DFT results

crystal  symmetry  system  functional  result
Al2ZnNiIr2Zr3  Amm2  cell parameters taken from Ti3Ir2NiZnAl2  HSE12s  density of states N(E) averaged over approximately E_F ± 0.2 eV 0.373 states/eV per atom
TaNbAu3  Cmcm  -  LDA (VWN)  density of states N(E) averaged over approximately E_F ± 0.4 eV 0.708 states/eV per atom